Calculations on EuB2S4 [P2_1/c, No. 14] with r2SCAN yield a ρ of 3.87 g/cm³, a decomposition energy ΔE_d (compound minus competing phases) of -6 meV/atom and an atomization energy per atom of 4.83 eV atom⁻¹.
Calculations on Fe6Si2B [P-62m] with r2SCAN yield a ρ of 6.94 g/cm³, a decomposition energy ΔE_d (compound minus competing phases) of -21 meV/atom, an atomization energy per atom of 5.10 eV atom⁻¹ and a total DOS at the Fermi energy of 0.37 per eV per atom.
With r2SCAN, we obtain for NdTbS3 [Pnma, No. 62] a ρ of 5.80 g/cm³ and a decomposition energy ΔE_d (compound minus competing phases) of -4 meV/atom.
With r²SCAN+U, we obtain for RaNiO2 [Cmcm] a ρ of 7.87 g/cm³ and a decomposition energy ΔE_d (compound minus competing phases) of -1 meV/atom.
With r²SCAN+D4, we obtain for Ta2W2O11 [R-3m, No. 166] a ρ of 6.46 g/cm³ and a decomposition energy ΔE_d (compound minus competing phases) of 44 meV/atom.
With r2SCAN, we obtain for Tm3Fe2Ge3 [Cmcm, No. 63] a ρ of 9.23 g/cm³, a decomposition energy ΔE_d (compound minus competing phases) of 50 meV/atom and a total DOS at the Fermi energy of 0.46 per eV per atom.
Calculations on Er4Ni3Ga [Pmm2, No. 25] with r2SCAN yield a ρ of 9.55 g/cm³, a decomposition energy ΔE_d (compound minus competing phases) of 25 meV/atom and a total DOS at the Fermi energy of 0.56 per eV per atom.
With r²SCAN+rVV10, we obtain for Ag2CdGeSe4 [Pc, No. 7] a ρ of 5.73 g/cm³, a decomposition energy ΔE_d (compound minus competing phases) of 7 meV/atom and an atomization energy per atom of 3.17 eV atom⁻¹.
With r2SCAN, we obtain for Sc2NiS [Cmcm, No. 63] a ρ of 4.37 g/cm³, a decomposition energy ΔE_d (compound minus competing phases) of 24 meV/atom, an atomization energy per atom of 5.19 eV atom⁻¹ and a total DOS at the Fermi energy of 0.79 per eV per atom.
Calculations on BaCu3Ge2 [C2/m, No. 12] with r2SCAN yield a ρ of 6.88 g/cm³, a decomposition energy ΔE_d (compound minus competing phases) of 54 meV/atom, an atomization energy per atom of 3.84 eV atom⁻¹ and a total DOS at the Fermi energy of 0.38 per eV per atom.
With r2SCAN, we obtain for Sc2BC2 [I4/mmm, No. 139] a ρ of 3.50 g/cm³, a decomposition energy ΔE_d (compound minus competing phases) of -21 meV/atom, an atomization energy per atom of 6.60 eV atom⁻¹ and a total DOS at the Fermi energy of 0.35 per eV per atom.
Calculations on Sr2GdMoO6 [P2_1/c, No. 14] with r²SCAN+U yield a ρ of 6.14 g/cm³ and a decomposition energy ΔE_d (compound minus competing phases) of 10 meV/atom.
With r2SCAN, we obtain for Tm2O2(CN2) [P-3m1] a ρ of 7.38 g/cm³ and a decomposition energy ΔE_d (compound minus competing phases) of -62 meV/atom.
Calculations on Au3Zn (R2) with r2SCAN yield a ρ of 16.39 g/cm³, a decomposition energy ΔE_d (compound minus competing phases) of -19 meV/atom, an atomization energy per atom of 3.08 eV atom⁻¹ and a total DOS at the Fermi energy of 0.19 per eV per atom.
Experiment gives PdO2 (P42/mnm) a density of 7.44 g/cm³ (rutile, powder, pycnometric). Calculations on rutile PdO2 with r2SCAN yield a ρ of 7.16 g/cm³, a decomposition energy ΔE_d (compound minus competing phases) of 47 meV/atom, an atomization energy per atom of 3.66 eV atom⁻¹ and a total DOS at the Fermi energy of 0.64 per eV per atom.
With r2SCAN, we obtain for CaAu4Si2 [Cmmm, No. 65] a ρ of 11.29 g/cm³, a decomposition energy ΔE_d (compound minus competing phases) of -9 meV/atom, an atomization energy per atom of 4.00 eV atom⁻¹ and a total DOS at the Fermi energy of 0.37 per eV per atom.